According to vdW-DF2, ilmenite ZnSnO$_{3}$ (at 10 GPa) has a harmonic mean of the directional hole effective masses of 2.801 m_e. According to DFT (LDA), hexagonal ZnTe [P6$_{3}$mc] has a harmonic mean of the directional hole effective masses of 0.228 m_e. Measurements on ZnTe (F-43m) find a hole mass of 0.65 m_e (298 K). According to r2SCAN+D3(BJ), B$_{7}$NP$_{6}$ [I$\bar{4}$m2] has a harmonic mean of the directional hole effective masses of 0.303 m_e. According to DFT-PBEsol, Sr3As2 [Fdd2] (remark: doubtful) has a harmonic mean of the directional hole effective masses of 1.542 m_e. At the DFT-r2SCAN level, monoclinic PbMg₃SrN₄ [No. 8] (under uniaxial strain of +1.5% in the [001] direction) (remark: doubtful) shows a harmonic mean of the directional hole effective masses of 1.202 m_e. According to WC, Tl2CdSiS4 [I-42m] has a harmonic mean of the directional hole effective masses of 0.777 m_e. At the HSE06+D3 level, N [C2/m] (at 0.5 GPa) (remark: doubtful) shows a harmonic mean of the directional hole effective masses of 4.978 m_e. According to rSCAN, Na2CdBr4 [Cmmm] (remark: doubtful) has a harmonic mean of the directional hole effective masses of 1.946 m_e. At the DFT-HSE06 level, monoclinic AlNbO4 [C2/m] (+3% shear strain between [100] and [010]) (remark: doubtful) shows a harmonic mean of the directional hole effective masses of 2.822 m_e. At the DFT-PBEsol level, FrKGaAgCl$_{6}$ [F$\bar{4}$3m] (remark: doubtful) shows a harmonic mean of the directional hole effective masses of 0.631 m_e. At the r2SCAN+rVV10 level, C4H4O2 [P21] (remark: doubtful) shows a harmonic mean of the directional hole effective masses of 2.912 m_e. At the DFT-r2SCAN level, MgCd6S7 [R3m] (+1.5% biaxial strain in the (0001) plane, other dimensions held) shows a harmonic mean of the directional hole effective masses of 0.457 m_e, a strain energy E$_{s}$ of 4.096 meV/atom and a mean biaxial stress (tension positive) of 1.969 GPa. According to DFT-r2SCAN, K3AuS2 [R32] has a harmonic mean of the directional hole effective masses of 2.371 m_e. At the DFT-PBEsol level, In2Te3 [I41md] shows a harmonic mean of the directional hole effective masses of 0.309 m_e and a median optical transition energy E$_{med}$ of 3.871 eV. As measured, In2Te3 (α, cubic, F-43m) has a hole mass of 1.1 m_e. According to mBJ, Al$_{5}$P$_{2}$AsSb$_{2}$ [Imm2] (at 1.5 GPa) has a harmonic mean of the directional hole effective masses of 0.311 m_e. At the PBEsol+D3(BJ) level, CsSrBi [P4/nmm] (at 1 GPa) shows a harmonic mean of the directional hole effective masses of 0.684 m_e. According to DFT-PBEsol, Ga$_{6}$AsP$_{5}$ [C222] has a harmonic mean of the directional hole effective masses of 0.188 m_e. At the DFT-PBEsol level, Lu$_{2}$SSe$_{2}$ [Immm] (-1% uniaxial strain along [001]) shows a harmonic mean of the directional hole effective masses of 0.327 m_e, a strain energy E$_{s}$ of 0.524 meV/atom and a σ (uniaxial, tension positive) of -0.586 GPa. According to DFT-r2SCAN, Pb2ZrTiO6 [P4/mmm] has a harmonic mean of the directional hole effective masses of 0.473 m_e. According to r2SCAN+rVV10, Cd$_{6}$S$_{4}$SeTe [Cm] has a harmonic mean of the directional hole effective masses of 0.328 m_e. According to r2SCAN+D3(BJ), Sb$_{2}$Si$_{3}$S$_{9}$ [P6$_{3}$/m] has a harmonic mean of the directional hole effective masses of 2.637 m_e. According to DFT-r2SCAN, Cd$_{2}$Mg$_{6}$S$_{5}$Te$_{3}$ [P3m1] (+1% biaxial strain in the (0001) plane) has a harmonic mean of the directional hole effective masses of 0.388 m_e, a strain energy E$_{s}$ of 1.343 meV/atom and a mean biaxial stress (tension positive) of 0.850 GPa. According to DFT-r2SCAN, LaInTeSe [Pm] has a harmonic mean of the directional hole effective masses of 0.425 m_e. At the DFT-PBEsol level, Sc$_{3}$B$_{2}$N$_{5}$ [I$\bar{4}$m2] (remark: doubtful) shows a harmonic mean of the directional hole effective masses of 1.520 m_e.